Calculated properties

With DD-RSH-CAM, we obtain for the point defect Mg_{Ti} in tetragonal barium titanate (remark: the perfect host is probably unstable at 0 K) a highest stable charge state of 1 e and a lower limit of the stable charge states of -2 e. With DD-RSH-CAM, we obtain for the point defect Ru_{Sn} in rutile tin dioxide a highest stable charge state of 2 e and a lower limit of the stable charge states of -1 e. With r2SCAN+rVV10 with HSE06 band edges, we obtain for the point defect F_{Se} in α-arsenic triselenide (Wyckoff position 4e, coordinated by 2 As at 2.41 Å on average) (remark: this method missed its lab check) a highest stable charge state of 1 e and a lower limit of the stable charge states of -1 e. With r2SCAN with HSE06 band edges, we obtain for interstitial P in monoclinic ZrO2 [P21/c] (remark: a lower state may be missing) a highest stable charge state of 5 e and a lower limit of the stable charge states of -3 e.